Computed values

| compound | space group | system | functional | remark | result |
|---|---|---|---|---|---|
| zinc-blende SiGe | F-43m | Pd on Si's site, an ordered alloy, charge +1, spin 1/2, about C3v symmetry, nucleus: Si with 4 Ge at 2.40 Å, 10.02 Å from the atom with the most spin, mean of 3 alike | HSE06 | sensitive to the k-mesh | Voronoi atomic spin population ρ 0.008 electrons; p contribution to the site's PAW-sphere spin magnetisation 0.003 electrons |
| m-hafnium oxide | - | Ba_Hf-W_Hf complex, charge -2, spin 1, about C1 symmetry, nucleus: Ba with 8 O at 2.35 to 3.34 Å, part of the defect, 3.38 Å from the atom with the most spin | HSE06 | the isotropic part lacks core polarization | principal ¹³⁷Ba hyperfine value (smallest in size) 2.48 MHz; principal ¹³⁷Ba hyperfine value (middle in size) 2.84 MHz; principal ¹³⁷Ba hyperfine value (largest in size) 4.02 MHz |
| hydroxylated α-cristobalite SiO2(101) (single silanols, 4.9 OH/nm²) | - | reaction Y-O-H* + AlMe3 → Y-O-AlMe2* + CH4 (next cycle's ligand exchange; following O-H* + YCp3 → O-Y(C5H5)2* + CpH and then O-Y(C5H5)2* + H2O → O-Y(C5H5)(OH)* + CpH and then O-Y(C5H5)(OH)* + H2O → O-Y(OH)2* + CpH; the grafted Y is bonded to three O and one OH of the surface), 1.63 nm² cell | transition-state theory on r2SCAN+rVV10 | this method missed its lab check on barriers; a surface group had already gained or lost an atom, unlike in the equation; the starting fragment isn't quite the equation's | base-10 logarithm of the forward reaction rate constant (s⁻¹) from the adsorbed complex at 100 °C -1.6; base-10 logarithm of the forward reaction rate constant (s⁻¹) from the adsorbed complex at 200 °C 1.5; base-10 logarithm of the forward reaction rate constant (s⁻¹) from the adsorbed complex at 300 °C 3.5; base-10 logarithm of the forward reaction rate constant (s⁻¹) from the adsorbed complex at 400 °C 4.9 |
| amorphous In-Ga-Zn oxide (In:Ga:Zn = 3:1:1) | - | In atom (bonded to 5 O; 2.70 Å from the defect) at interstitial H (charge +1; as a hydroxyl; nearest metals In at 2.6 Å, Ga at 2.7 Å, In at 2.7 Å, In at 2.8 Å and In at 2.8 Å) | r²SCAN | such values missed their lab check, which had only other elements; a learned potential made the glass | C_Q(¹¹⁵In) 204 MHz; EFG asymmetry parameter η 0.31 |
| cubic aluminum arsenide | - | Ga_Al-Vac_Al complex, in the lowest form on its migration path | GGA-PBEsol | a rival form or path lies close; not checked against measurements | relaxation volume ΔV_rel of the -3 charge state, Fermi energy at the valence band edge -14.8 Å^3; Ω_rel for q = -3 with E_F at the conduction-band minimum -3.6 Å^3 |
| otherwise H-covered Si0.25Ge0.75(001)-2×1 | - | reaction Cl* + H* → HCl(g) (recombinative desorption) at neighbouring atoms of two dimers in one row (Si-Cl and Si-H), 2.51 nm² cell | RPBE//r2SCAN+rVV10 | not checked against measurements; one random arrangement of the alloy | overall reaction energy, products separated 2.77 eV; surface reaction energy excluding product desorption 2.75 eV; desorption energy E_des (gaseous product) 0.01 eV |
| wurtzite aluminum nitride | - | B_Al-Sc_Al complex, in its lowest form at each charge | DD-r2SCAN | not checked against measurements | lowest principal value of the elastic dipole tensor for q = -1, E_F = E_VBM (positive = expansive) -12.2 eV; second-largest principal value of the elastic dipole tensor P_ij at q = -1 with the Fermi level at the valence band edge (positive sign for expansion) 2.6 eV; maximum eigenvalue of the elastic dipole tensor P_ij for q = -1 and E_F = E_VBM (positive = expansive) 7.1 eV |
| reaction Al(acac)Cl* → AlCl* + acac* on Al-terminated Ni2Al3(10-11) | - | acac: acetylacetonate | RPBE//rev-vdW-DF2 | this method puts whole depositions too far uphill | reaction energy with each species adsorbed separately 0.04 eV |
| tetragonal ZrO2 in P42/nmc with La at 3.12% and Sc at 3.12% of the cation sites and O vacancies at 1.56% of the O sites for charge neutrality | - | stress-free, one quasi-random Zr30LaScO63 cell | GGA-PBEsol | the same calculation in r2SCAN+rVV10 missed its lab check | mean static k value at fixed strain 48.9; lowest eigenvalue of the clamped static dielectric tensor 21.9; ε_2^S (static, ε_1^S ≤ ε_2^S ≤ ε_3^S, principal values) 61.1; highest principal static relative permittivity at constant strain 63.6 |
| surface reaction CH3OH(ads) → CH3(ads) + OH(ads) on CH2CHCH2-covered Mo(110) (2.7 CH2CHCH2 per nm²) | - | 1.12 nm² cell | optB88-vdW//rev-vdW-DF2 | the same calculation in rev-vdW-DF2 missed its lab check on clean surfaces' barriers; only an estimate, as no saddle converged | forward activation barrier from the adsorbed reactant 0.82 eV; reverse activation barrier from the separately adsorbed products 2.53 eV; transition-state destabilisation relative to the clean surface, both energies referenced to the gas (positive = less stable) -0.02 eV |
| HNMe2 adsorbed on GaN(10-10), with one OH on each top Ga and one H on each top N | - | coverage 1.01 per nm², intact | r2SCAN+rVV10 | - | substrate deformation energy E_def,sub 0.15 eV; deformation energy of the adsorbate 0.01 eV; interaction energy between the deformed adsorbate and the deformed surface -0.86 eV; nonlocal vdW term of the adsorption energy -0.20 eV |
| gaseous Sb(SiH3)2 | - | name: bis(silyl)antimony | binary-encounter-Bethe (BEB) theory on G0W0 levels//ωB97X-D3(BJ) | not checked against measurements | total ionization cross section at an incident electron energy of 70 eV 14.6 Å²; total ionization cross section at an incident electron energy of 100 eV 13.3 Å²; total ionization cross section at an incident electron energy of 200 eV 9.47 Å²; total ionization cross section at an incident electron energy of 500 eV 5.13 Å²; total ionization cross section at an incident electron energy of 1000 eV 3.00 Å² |
| perovskite SrZrO3 with 1 Zr replaced by In and 1 O by F in a supercell of 8 formula units | - | lowest arrangement found, stress-free, space group P1, pseudocubic axes a ≤ b ≤ c, single domain at 0 K and fixed strain | r2SCAN+rVV10 with PBEsol's Born charges and ε∞ | not checked against measurements | dielectric constant along c between fields of ±1 MV/cm 32.5; induced polarization at 1 MV/cm in the stiffer direction along the c axis 2.79 μC/cm2; U_stored (1 MV/cm, E ∥ c, stiffer polarity) 1.38 J/cm³; field-induced polarization at 1 MV/cm along c (softer field polarity) 2.79 μC/cm2; energy storage density at 1 MV/cm in the softer direction along the c axis 1.40 J/cm³ |
| α-quartz germanium dioxide | - | point defect As_i, in the lowest form on its migration path | r²SCAN | a rival form or path lies close; not checked against measurements | lowest principal value of the elastic dipole tensor for q = -1, E_F = E_VBM (positive = expansive) 5.5 eV; second-largest principal value of the elastic dipole tensor P_ij at q = -1 with the Fermi level at the valence band edge (positive sign for expansion) 7.9 eV; maximum eigenvalue of the elastic dipole tensor P_ij for q = -1 and E_F = E_VBM (positive = expansive) 14.1 eV |
| bare Al(111) | - | ordered monolayer of the phosphonic acid C12H24F3O3P (R-PO(OH)2 → RPO3H* + ½ H2, R = 12,12,12-trifluorododecyl) | rev-vdW-DF2 | this kind of calculation missed its lab check | most stable coverage by energy per molecule (among 3.63, 4.15 and 4.84) 3.63 molecules/nm² |
| cubic gallium arsenide | - | point defect Ta_Ga, in its lowest form at each charge | HSE06 | - | lowest principal value of the elastic dipole tensor for q = +1, E_F = E_VBM (positive = expansive) 3.4 eV; second-largest principal value of the elastic dipole tensor P_ij at q = +1 with the Fermi level at the valence band edge (positive sign for expansion) 3.4 eV; maximum eigenvalue of the elastic dipole tensor P_ij for q = +1 and E_F = E_VBM (positive = expansive) 5.2 eV |
| ZnO:As (P6₃mc) with [As] = 5.9×10²⁰ cm⁻³ (1.39% of Zn sites) | - | periodic array of neutral dopants, at the undoped r2SCAN lattice, site symmetry m, no spin-orbit coupling | r²SCAN | not checked against measurements; another form is close in energy, and other methods may prefer it | E_F − E_CBM 0.752 eV |
| reactant complex of the gas-phase oxidative addition Ru(CH3)Cp(CO) + Cl2 → Ru(CH3)CpCl2(CO) | - | singlet | r2SCAN-D4//ωB97X-D3(BJ) | not checked against measurements | ΔH_298 with respect to the isolated reactants -118.8 kJ mol⁻¹ |
| (0001)-oriented α-Al2O3 with a hydroxylated surface (15.3 bridging OH sites/nm²) | - | band of the O-H stretch of hydrogen-bonded OH bonded to two Al (the 2nd highest in wavenumber of 4 such; one mode per cell) at the reacting site after the step O-H* + (O)2HfCl2* → (O)3HfCl* + HCl (earlier: HfCl4 binds at O-H and loses Cl as HCl, then the grafted group loses Cl as HCl to another O-H), 1.4 nm² cell | GGA-PBEsol | not checked against measurements; the product may have lower forms; rough, from few k-points | IR intensity per cell summed over both in-plane directions 660 km/mol |
| La substituting for W in amorphous Ru46W28N26 | - | mean over sites | PBEsol on r2SCAN geometries | not checked against measurements; a learned potential made the glass; only 2 sites gave a value | substitutional formation energy referenced to bulk La and bulk W -0.04 eV |
| F-covered monoclinic HfO2(-111), 18.3 F atoms/nm² | - | reaction Hf(THF)* + THF(g) → Hf(THF)2* at a top Hf atom (originally bonded to 6 F; already out on the surface, 6.3 Å from its lattice site), in a rebuilt form of the surface, 1.31 nm² cell | r2SCAN+rVV10 | not checked against measurements; a state may be metastable; the surface has many rebuilt forms, and lower ones may exist; the surface is metastable, as it has a lower form | ligand-uptake reaction energy -1.73 eV |
| initially clean rutile TiO2(110) with 5.2 O atoms per nm² each replaced by 2 Br atoms | - | 1.15 nm² cell | HSE06//r2SCAN+rVV10 | a rebuilt layer, which a real surface needn't reach; sensitive to the slab's thickness | valence-band maximum (VBM) of the upper half-slab on the absolute vacuum scale -7.95 eV; local LUMO energy in the slab's upper half (vacuum level as zero) -5.55 eV |
| aqueous cleavage of the Sn-O bond of Sn(CH3)(OH)2-OSn(OH)2CH3 (a cluster model of a tin-oxo resist) by oxalic acid | - | 3 further explicit waters, etchant at 1 mol/L, a path on which the metal first binds the new group | ωB97M-V/C-PCM//B3LYP-D4 | this method missed its lab check; the vibrations don't confirm a saddle; includes the metal's uptake of water; the metal may hold too few waters; forms with a further bridge, which can be much lower, were left out | free energy of the second transition state (formation of the Sn–O bond) relative to the isolated reactants at 25 °C -39.9 kJ mol⁻¹ |
| polar orthorhombic (Pca21) HfO2 with La on 6.25% of the cation sites and compensating vacancies on 1.56% of the O sites | - | (111) film at 0% biaxial strain, one quasi-random Hf30La2O63 cell, uniform polarization reversal with oxygen crossing the cation planes, through Pbcm | LDA | not checked against measurements | energy barrier for polarization reversal 151.4 meV per formula unit; energy of the switched state referenced to the as-built state, dopants staying on the same sites 4.9 meV per formula unit; switched charge density along c divided by two (P_s) 66.2 μC/cm2 |